Calculations on V5W3Pd4 [I4mm, no. 107] (I4mm site ordering, fraction of unlike pairs = 33%) with DFT-PBEsol yield an enthalpy of formation of -0.08 eV atom⁻¹.
With DFT-r2SCAN, we obtain for In2RuAlO6 [R-3, no. 148] an enthalpy of formation of -1.90 eV atom⁻¹.
Calculations on AsOF [P21, no. 4] (relaxed from P1) with SevenNet-0+D3(BJ) (machine-learned potential) yield an enthalpy of formation of -1.62 eV atom⁻¹.
With SevenNet-l3i5 (machine-learned potential), we obtain for Cu2HgSnS4 [Aem2] an enthalpy of formation of -0.24 eV atom⁻¹.
With SCAN, we obtain for TiScO3 [Pm-3m, no. 221] (remark: doubtful: it includes the strain energy of another functional's geometry) an enthalpy of formation of -3.02 eV atom⁻¹.
With DFT-PBEsol, we obtain for CsFeI3 [P63/mmc, no. 194] (FM) an enthalpy of formation of -0.85 eV atom⁻¹.
With PET-OMAD-S (machine-learned potential), we obtain for Mg2Sn4CN [P-3m1, no. 164] an enthalpy of formation of 0.40 eV atom⁻¹.
Calculations on AsS2 [P-3m1, no. 164] with HSE06+D3(BJ) (remark: doubtful: it includes the strain energy of another functional's geometry) yield an enthalpy of formation of 0.01 eV atom⁻¹.